Computed values

Formula & Space group & System & Theory & Remark & Result & expt. \\
\hline
V5CoGe2 & P-4m2 & keeping the V5CoSi2 lattice & r2SCAN-L & - & calculated electronic band gap 0.0 eV & - \\
Ni2Pd2In5Bi & P3m1 & - & HSE06 hybrid DFT & - & V/N 20 A^3/atom & - \\
Ti2MoGe6 & C222 & +1% biaxial strain in the (001) plane & TASK & - & mean density of states in a window of roughly ±0.2 eV centred on EF 0.283 states/eV per atom & - \\
Pb2CdSnSe4 & Cmmm & - & DFT (PBEsol) & doubtful: two programs disagree under PBEsol & index of refraction at 589 nm 5.221 & - \\
TiO2 & P63/mmc & at 8 GPa & DFT (PBEsol) & - & static relative permittivity 6 & TiO2 (rutile, P42/mnm) at ambient pressure: static permittivity = 100 (298 K) \\
CrCu4 & I4/m & - & r2SCAN meta-GGA & - & V/N 12 A^3/atom & - \\
MgY2Cu2 & P4/mbm & - & r2SCAN meta-GGA & - & heat of formation -0.2 eV/atom & - \\
BeHgGe2As4 & Aem2 & - & DFT (PBEsol) & - & V/N 22 A^3/atom & - \\
2H-NbS2 & P63/mmc & -1% uniaxial strain along [11-20] & rev-vdW-DF2 & - & calculated electronic band gap 0.0 eV & unstrained NbS2 (2H, P63/mmc): band gap = 0 eV (a metal, no gap) \\
Pd3Ni5 & Cmmm & - & SevenNet-l3i5 (machine-learned potential) & - & V/N 13 A^3/atom & - \\
ordered ZrS0.5Se1.25Te0.25 & P3m1 & (0001) plane strained biaxially by +0.75% & rev-vdW-DF2 & - & V/N 25 A^3/atom & - \\
Ta2Co2Al & P4/mbm & biaxially strained by +3% in the (001) plane, cell otherwise fixed & r2SCAN meta-GGA & - & mean nearest-neighbor separation 2.569 Å; shortest Co–neighbor distance in the first coordination shell 2.521 Å; d_max from Co to its first coordination shell 2.763 Å & - \\
Ba2Au4Zn3Ga & P-4m2 & biaxially strained by +4.5% in the (001) plane, cell otherwise fixed & r2SCAN meta-GGA & doubtful & E(ε) − E(0) 34.64 meV/atom & - \\
Rb2CuNiCl6 & P-3m1 & - & DFT-LDA & doubtful & heat of formation -1.4 eV/atom & - \\
LaBi2O4Cl & P4/mmm & - & r2SCAN meta-GGA & - & heat of formation -2.2 eV/atom & - \\
AlS & P63/mmc & - & r2SCAN+D3(BJ) & - & V/N 22 A^3/atom & - \\